Ti4CdC2P (P-6m2, #187) / r²SCAN+SOC / density of states within about 0.2 eV of the Fermi level 0.560 states/eV per atom
Pb2GeSi5 (P3m1, #156) / PET-OMat-S (machine-learned potential) (remark: metallic, and in good metals electrons carry most of the heat; the lattice part leaves out scattering by electrons, so may be too high) / lowest optical phonon at the zone centre (negative if imaginary) 29.30 cm⁻¹ / mean lattice thermal conductivity at 300 K 11.81 W/(m K) / lattice thermal conductivity across the c axis at 300 K 14.81 W/(m K) / lattice thermal conductivity along the c axis at 300 K 5.812 W/(m K) / mean lattice thermal conductivity at 300 K with a single isotope of each element 12.42 W/(m K)
CdAlSbS (R3m, #160) / PBEsol / calculated band gap 0.18 eV
BaMg6In2 (P4/mmm, #123) / PET-OMat-S (machine-learned potential) / volume 27.0 Å³/atom
Zr4GeSi (I422, #97) / PBEsol / resistivity times mean free path, ρλ (in the basal plane) 25.34 10⁻¹⁶ Ω m² / resistivity times mean free path, ρλ (along c) 12.24 10⁻¹⁶ Ω m² / Poisson's ratio (Hill average) 0.219 / longitudinal speed of sound in a polycrystal 6.138 km/s / transverse speed of sound in a polycrystal 3.682 km/s / elastic Debye temperature 453.3 K
MgYAu2Cd2 (P-3m1, #164) / PBEsol / calculated band gap 0.00 eV
discandium trisulfide (P21/m, #11) / r²SCAN+D3(BJ)-ATM / highest zone-centre vibration of the computed cell 390.4 cm⁻¹
VMo3N4 (P-3m1, #164) / HSE12s / density of states within about 0.2 eV of the Fermi level 0.295 states/eV per atom
W3MoS2Se6 (P3m1, #156) / PET-OMat-S+D3(BJ) (machine-learned potential) / volume 19.3 Å³/atom
FeMn3PtNi4 (Imm2, #44) / PBEsol (remark: not the ground state) / mean distance from Mn to its 12 nearest neighbours 2.563 Å
In3GaB2As6 (P3m1, #156) / PET-OMat-S+D3(BJ) (machine-learned potential) (remark: without LO-TO splitting) / top optical phonon 645 cm-1
Ni2PdS4 (Cmmm, #65) / PBEsol / bulk modulus 88 GPa
PtSbSe (Pmn21, #31) / r2SCAN / lattice constant a 4.076 Å / lattice constant b 5.247 Å / lattice constant c 6.347 Å / density 9.684 g/cm³ / mean distance to the nearest neighbour 2.617 Å
hcp elemental cadmium (P63/mmc, #194), at 6 GPa / r²SCAN+SOC / density of states within about 0.2 eV of the Fermi level 0.268 states/eV per atom
SrLaAg2Ga2 (P-3m1), +1.2% uniaxial strain along [11-20] / HSE06 / calculated band gap 0.00 eV
Sn4SSe7 (P3m1, #156) / rVV10 / lowest optical phonon at the zone centre (negative if imaginary) 16.55 cm⁻¹